Simulation summary

When an interstitial Co atom in BeZnSi₂P₄ (I-4, No. 82) is calculated with r2SCAN, against HSE06's band edges, the donor ionization energy is 1.05 eV, the EA − EV is 1.58 eV and the energy separation between the deepest defect level and the nearest band edge is 0.92 eV.

When an interstitial Ag atom in ZnTe (P6₄22, No. 181) is calculated with a hydrogen-like model (on r2SCAN+rVV10's band mass) (remark: a hydrogen-like estimate), the donor ionization energy is 0.01 eV and the energy separation between the deepest defect level and the nearest band edge is 0.01 eV.

We ran r2SCAN, against HSE06's band edges on a Cu atom occupying a Bi lattice site in Ba₂Bi₂O₅ (P2₁/c, No. 14) and found that its donor ionization energy is 2.29 eV, its EA − EV is 1.07 eV and its energy separation between the deepest defect level and the nearest band edge is 1.42 eV.

We ran r2SCAN+rVV10, against HSE06's band edges on an interstitial C atom in Ag₂HgGeTe₃S (Cm, No. 8) and found that its donor ionization energy is 0.56 eV and its energy separation between the deepest defect level and the nearest band edge is 0.20 eV.